Calculated properties

BiGaAl2Se6 (C2/c); DFT-r2SCAN; bandgap (r2SCAN, SOC not included) 2.18 eV
CuC$_5$NH$_5$Cl$_3$ (P$\bar{1}$); r2SCAN+rVV10; minimum N–H interatomic distance 1.03 Å; minimum H–C interatomic distance 1.08 Å; smallest carbon–carbon separation d$_{min}$ 1.38 Å; minimum Cu–Cl interatomic distance 2.24 Å
K$_5$H$_3$Cl$_2$ (C2/m); r2SCAN+rVV10; electron effective mass along a direction 17° from [100] 0.50 m0; effective electron mass in the b direction 0.65 m0; electron effective mass in a direction tilted 17 degrees from the perpendicular to the ab plane 1.9 m0
Zr3TaTe8 (R-3m); r2SCAN+rVV10; zz component of the Zr electric-field-gradient tensor in its principal axis system -5.30 ×10²¹ V/m²; asymmetry parameter of the electric field gradient at Zr 0.39; size of the Zr NMR quadrupolar coupling C$_Q$ 22.6 MHz; Zr NQR frequency ν$_{NQR}$ (highest line) 6.58 MHz; zz component of the Ta electric-field-gradient tensor in its principal axis system -15.2 ×10²¹ V/m²; asymmetry parameter of the electric field gradient at Ta 0.00